Simulation summary

Q: What does DD-PBE0 on HSE06 geometries give for magnesium on a lattice site in diamond cubic silicon (#227) (charge +1, spin 3/2, about Td symmetry, nucleus: Mg with 4 Si at 2.59 to 2.62 Å, part of the defect and with the most spin) (remark: the isotropic part lacks core polarization)?
A: The ²⁵Mg isotropic hyperfine coupling constant is 2.99 MHz and the anisotropic ²⁵Mg hyperfine coupling constant b (A∥ = a + 2b) is 0.00 MHz.

Q: What does PBEsol on HSE06 geometries give for an oxygen divacancy (V_{O}–V_{O}) in magnesium oxide (#225) (charge +1, spin 1/2, about D2h symmetry, nucleus: Mg with 4 O at 2.05 to 2.11 Å, 3.03 Å from the atom with the most spin, mean of 2 alike) (remark: the isotropic part lacks core polarization)?
A: The ²⁵Mg isotropic hyperfine coupling constant is 8.04 MHz and the anisotropic ²⁵Mg hyperfine coupling constant b (A∥ = a + 2b) is -1.28 MHz.

Q: What does DD-PBE0 on HSE06 geometries give for Mg on Si's site in 4H-SiC (P63mc) (4H polytype, charge 0, spin 1, on the quasi-cubic site of Si, about Cs symmetry, nucleus: Mg with 4 C at 2.06 to 2.15 Å, part of the defect, 2.15 Å from the atom with the most spin) (remark: the isotropic part lacks core polarization)?
A: The ²⁵Mg isotropic hyperfine coupling constant is 7.34 MHz and the anisotropic ²⁵Mg hyperfine coupling constant b (A∥ = a + 2b) is 1.63 MHz.

Task: estimate the DD-PBE0 on HSE06 geometries result for a magnesium–fluorine defect pair (Mg_{In}–F_{O}) in c-indium oxide (charge +1, spin 1/2, on the In site with 6 O at a mean 2.18 Å, about C1 symmetry, nucleus: Mg with 5 O at 2.07 to 2.22 Å and 1 F at 2.14 Å, part of the defect, 2.22 Å from the atom with the most spin) (remark: the isotropic part lacks core polarization).
Answer: ²⁵Mg isotropic hyperfine coupling constant 1.72 MHz and anisotropic ²⁵Mg hyperfine coupling constant b (A∥ = a + 2b) -0.22 MHz

Task: estimate the HSE06 result for magnesium on the gallium site in beta-gallium oxide (charge +1, spin 1, on the Ga site with 6 O at a mean 2.00 Å, about C1 symmetry, nucleus: Mg with 6 O at 1.99 to 2.15 Å, part of the defect, 2.15 Å from the atom with the most spin) (remark: the isotropic part lacks core polarization).
Answer: ²⁵Mg isotropic hyperfine coupling constant 1.61 MHz and anisotropic ²⁵Mg hyperfine coupling constant b (A∥ = a + 2b) 0.12 MHz